orthorhombic WMo (Cmmm) by WC (remark: doubtful: it includes the strain energy of another functional's geometry) -> energy relative to the Ama2 structure -95.71 meV/atom